Computed values

Q: What does r2SCAN+rVV10 give for a hexagonal Hf3Al3C5(0001)/cubic CaS(100) stack, coincidence cell 2?
A: The shortest distance across is 2.50 Å and the interface dipole is 1.77 eV.

Q: What does DFT (r2SCAN) give for NaSi5N7 (P6_3mc)?
A: The density is 3.46 g/cm³, the energy above competing phases is 218 meV/atom and the cohesive energy is 5.49 eV/atom.

Task: estimate the r2SCAN+rVV10 result for an orthorhombic MgNb2O6(100)/orthorhombic Ta3N5(001) stack, coincidence cell 2.
Answer: work of separation 1.86 J/m², shortest distance across 2.03 Å and interface dipole -1.19 eV

Task: estimate the r2SCAN+rVV10 result for a trigonal CaO2H2(0001)/tetragonal ZrO2(101) stack.
Answer: work of separation 0.844 J/m², shortest distance across 1.52 Å and interface dipole -2.85 eV

Q: What does r2SCAN+rVV10 with HSE06 band edges give for the orthorhombic CaAg(001)/cubic BAs(111)A interface, coincidence cell 3 (remark: this method failed a lab check: a barrier's change between two metals on one substrate)?
A: The electron barrier is 1.24 eV and the hole barrier is 0.514 eV.

Task: estimate the DFT-PBEsol result for HfNi2Si2 (103) (I4/mmm) (NM calculation).
Answer: surface energy 1.91 J/m2

Task: estimate the r2SCAN+rVV10 with HSE06 band edges result for trigonal Ge2Sb2Te5(0001) with a hexagonal Si3N4(10-10) overlayer.
Answer: valence offset (film less substrate) -1.85 eV and conduction offset (film less substrate) 3.60 eV

Task: estimate the r2SCAN+rVV10 result for a hexagonal YCuO2(10-10)/tetragonal AgAlS2(103) stack.
Answer: work of separation 1.45 J/m², shortest distance across 1.72 Å and interface dipole -1.91 eV

Q: What does r2SCAN+rVV10 with HSE06 band edges give for the tetragonal MnIr(110)/cubic SrTiO3(110) interface, coincidence cell 2 (remark: this method failed a lab check: a barrier's change between two metals on one substrate)?
A: The electron barrier is 0.222 eV and the hole barrier is 3.11 eV.

Q: What does r2SCAN+rVV10 with HSE06 band edges give for orthorhombic MoO3(100) with a cubic CaSe(100) overlayer?
A: The valence offset (film less substrate) is 2.81 eV and the conduction offset (film less substrate) is 2.45 eV.

Q: What does r2SCAN+rVV10 give for a hexagonal WN(0001)/monoclinic GdNbO4(110) stack (remark: this method failed a lab check: work of separation)?
A: The work of separation is 1.65 J/m².

Q: What does r2SCAN+rVV10 give for Fm-3m Cu(100) on Pm-3m BaSnO3(100) (remark: this method failed a lab check: work of separation)?
A: The work of separation is 1.86 J/m².